Calculated properties

## NaAg4Br5 (C2/m), +1.6% biaxial strain in the (001) plane
PBE results
largest Ag–ligand distance in the first coordination shell: 2.990 Å
strain along the (001) plane normal: -1.814 %

## Sn2CuAg2Ni3 (Pmm2, orthorhombic)
r2SCAN results
largest Ag–ligand distance in the first coordination shell: 3.165 Å

## In2Cu3Ag3 (Pmm2, orthorhombic)
PBEsol results
largest Ag–ligand distance in the first coordination shell: 3.285 Å

## silver copper sulfide (Cmcm, orthorhombic), (010) in-plane biaxial strain of -3.6%
PBE results
largest Ag–ligand distance in the first coordination shell: 2.443 Å
strain along the (010) plane normal: 3.092 %

## Sn2CuAg5 (Pm, monoclinic), +1% [001] uniaxial strain
PBEsol results
largest Ag–ligand distance in the first coordination shell: 3.050 Å

## AgMo (Cmmm, orthorhombic), (010) in-plane biaxial strain of -1.2%
PBEsol results
largest Ag–ligand distance in the first coordination shell: 2.938 Å
strain along the (010) plane normal: 1.786 %

## Al4Ag2NbMo (Pmm2, orthorhombic)
PBEsol results
largest Ag–ligand distance in the first coordination shell: 2.919 Å

## PdNiAg2 (Pmmm), +1.6% biaxial strain in the (010) plane
PBE results
largest Ag–ligand distance in the first coordination shell: 2.949 Å
strain along the (010) plane normal: -2.481 %

## Cu2AuAg (Pmm2), -1% biaxial strain in the (001) plane
PBEsol results
largest Ag–ligand distance in the first coordination shell: 2.792 Å
strain along the (001) plane normal: 1.113 %

## CuLiAg2Lu4S8 (Cm, monoclinic), (001) in-plane biaxial strain of -2.25%
PBEsol results
largest Ag–ligand distance in the first coordination shell: 2.538 Å
strain along the (001) plane normal: 1.865 %

## Ag3Cu3SnSb (Pmm2), -1% biaxial strain in the (001) plane
PBEsol results
largest Ag–ligand distance in the first coordination shell: 3.110 Å
strain along the (001) plane normal: 1.294 %

## AlCuAg (Imm2, orthorhombic), at 6 GPa
PBEsol results
largest Ag–ligand distance in the first coordination shell: 3.191 Å
(V − V_0)/V_0: -4.086 %